substitutional Cu (for Ni) at the NiAl/wurtzite-AlN (110)/(000-1) coincidence interface, AlN N-terminated, Γ = 1/0.93 atoms/nm², 8:11 interface supercell, twisted by 12.4°, AlN lattice strained 3.7% and -2.7% by RPBE (remark: not checked against measurements; an idealized interface, with no sites tried inside the AlN) -> lowest segregation energy, referenced to a substitutional site in bulk NiAl (negative values favour segregation) -0.53 eV
Mn substituting for Ni at the coincidence interface of NiAl(110) with Si-terminated 3C-SiC(111), Γ = 1/1.16 atoms/nm², 10:14 interface supercell, twisted by 10.9°, SiC lattice strained 1.4% and -0.6% by DFT-PBEsol (remark: not checked against measurements; an idealized interface, with no sites tried inside the SiC) -> lowest segregation energy, referenced to a substitutional site in bulk NiAl (negative values favour segregation) -0.91 eV
substitutional W on Al sites at the NiAl(110)/O-terminated α-quartz SiO2(0001) coincidence interface, Al replaced by a solute atom 1.2 Å from the interface, coverage one solute per 1.74 nm², 15 and 8 surface cells matched, relative rotation 30°, SiO2 strained 2.9% and 0.8% by DFT-r2SCAN (remark: not checked against measurements; an idealized interface, with no sites tried inside the SiO2; the partner has distorted) -> solute segregation energy, referenced to a substitutional site in bulk NiAl (negative values favour segregation) -0.45 eV
Σ3 (112)[1-10] symmetric tilt CSL boundary in CsCl-type NiAl with Ni substituted by W, substitutional at the most open Ni site, one solute per 0.80 nm² by DFT-r2SCAN (remark: not checked against measurements) -> solute segregation energy, referenced to a substitutional site in bulk NiAl (negative values favour segregation) -0.47 eV
Ti substituting for Ni at the coincidence interface of NiAl(110) with two sheets of graphene, substituting for Ni 0.5 Å from the interface plane, one solute atom per 1.04 nm², matched at 9:20 surface cells, rotated by 30°, graphene strained by 0.8% and -1.2% by r2SCAN+rVV10 (remark: not checked against measurements; an idealized interface, with no sites tried inside the graphene; the solute relaxes over 1 Å off that site) -> solute segregation energy, referenced to a substitutional site in bulk NiAl (negative values favour segregation) -1.55 eV